Q: What does HSE06 give for Si-site N complexed with H in the vicinity of the Si(001)–Si3N4 interface (9.0 angstroms inside the silicon from interface 2) (remark: one site in one model; this method missed its lab check)?
A: The isotropic Si-29 hyperfine coupling of the atom with the most spin (charge state +1) is -95.1 MHz.

Task: estimate the HSE06 result for Si on C's site near the interface of SiO2 on 4H-SiC(11-20) (6.8 Å into the 4H-SiC from interface 1, at a site bonded to 4 Si) (remark: one site in one model; this method missed its lab check).
Answer: isotropic Si-29 hyperfine coupling of the atom with the most spin (charge state +1) -3.8 MHz

Task: estimate the HSE06 result for interstitial H near the SiO2/Si0.75Ge0.25(001) interface, with the Si0.75Ge0.25 strained to Si (d = 1.0 Å from interface 2 into a-SiO2, bonding: 1 O (q = +1), 1 Si (q = -1)) (remark: one site in one model; its rebonding leaves an atom further out short of a bond; this method missed its lab check).
Answer: isotropic Si-29 hyperfine coupling of the atom with the most spin (charge state 0) -255.8 MHz